DFT results

TiSi (Cmmm) by PBE -> a-axis lattice constant 3.642 Å, lattice constant b 4.227 Å, unit cell dimension c 3.802 Å, calculated density 4.309 g/cm^3, ⟨dNN⟩ 2.632 Å, min. internuclear distance 2.632 Å [experimental value: TiSi (orthorhombic, Pnma): density = 4.34 g/cm³ (printed as specific gravity)]
Pd2Si (P31m), neutral H interstitial, 27-atom cell, Pd-rich by LDA (remark: doubtful: it includes the strain energy of another functional's geometry) -> energy of formation 0.0 eV
SnSiO4(100) surface (P-42_1m, #113), 4.4 Å film by LDA -> surface formation energy 0.9 J/m2
Li2LuIn (Fm-3m), (110) surface, 9.6 Å film by PBE -> mean density of states in a window of roughly ±0.2 eV centred on EF 0.645 states/eV per atom
Ti2CrN3 (I4/mmm, #139) by PBE -> a-axis lattice constant 2.987 Å, unit cell dimension c 12.57 Å, calculated density 5.617 g/cm^3, ⟨dNN⟩ 2.049 Å, min. internuclear distance 2.011 Å
PtSnSe(001) surface (P2_13, #198), 12.7 Å film by PBE -> surface formation energy 0.7 J/m2
PtTe (R-3m), Br substituting for Te, under +1% of biaxial strain in the (0001) plane, 1 in 14 by PW91 -> mean density of states in a window of roughly ±0.4 eV centred on EF 0.452 states/eV per atom
GaAl3O6 (R3, #146), neutral lithium at an interstitial site (Li_i), 40-atom cell, from the pure elements by MACE-MPA-0 (machine-learned potential) -> energy of formation 0.3 eV
cubic cadmium monosulfide(110) surface (F-43m, #216), 8.4 Å film by PBE -> EA 4.4 eV [experimental value: CdS (P63mc): electron affinity = 4.5 eV (approximate value)]
Mn2AsPS6, two-dimensional (2D) nanosheet by BLYP (remark: doubtful: it includes the strain energy of another functional's geometry) -> ΔE_mix vs. isostructural 2D MnPS3 and 2D MnAsS3 16.25 meV per atom
RhF3 (R-3c), neutral Rh vacancy, 32-atom cell by PBEsol -> M_tot per cell 2.999 μ_B, highest spin magnetic moment among all atomic sites 0.571 μ_B
InN (F-43m) by PBEsol -> heat of formation 0.0 eV/atom [experimental value: InN (P63mc): formation enthalpy = -4.2 kcal/mol (298 K)]
SnGeSSe (Pm, #6), neutral vacancy on the sulfur sublattice (VS) (next to 2 Ge and 1 Sn), 32-atom cell, from the pure elements by rVV10 -> energy of formation 2.4 eV
spinel MgGa2O4 (Fd-3m), In substituting for Mg, 1 in 4 by vdW-DF-cx -> substitution energy 4.3 eV
quaternary Heusler VFeCoSi(110) surface, 4.0 Å film by PBE -> calculated electronic band gap 0.0 eV
Mg3SSe2 (I-4m2), (100) surface, 6.2 Å film by PBEsol -> E_vac − E_VBM 5.9 eV
MnZnOTe (P3m1, #156) by PBE -> heat of formation -0.6 eV/atom
TeSe5 (P1, #1), neutral vacancy on the selenium sublattice (VSe) (site 1 of 5), 30-atom cell by PBE -> mean radial displacement of the defect's first coordination shell (positive outward) -0.150 Å, largest displacement magnitude among host-lattice atoms 0.256 Å
rutile GeO2 (P42/mnm), neutral O vacancy, 24-atom cell by PBE -> mean radial displacement of the defect's first coordination shell (positive outward) -0.036 Å, largest displacement magnitude among host-lattice atoms 0.101 Å
Cs2BrI(110) surface (P4/mmm, #123), 6.2 Å film by r²SCAN -> E_vac − E_VBM 5.4 eV
Li3Cl2I(100) surface (I4/mmm, #139), 3.9 Å film by LDA -> calculated smallest direct gap 3.300 eV
HfZrSe4 (C2/m) by LDA -> average volume per atom 24 Å³/atom
AlBSb2 (P-4m2, #115) by MACE-MPA-0 (machine-learned potential) (remark: doubtful: the cell and its end members may not have kept one structure) -> excess enthalpy over a mechanical mixture of F-43m BSb and F-43m AlSb 131.2 meV per atom
Ti6Ni7Ga16 (Fm-3m, #225) by PBEsol -> mean density of states in a window of roughly ±0.4 eV centred on EF 0.435 states/eV per atom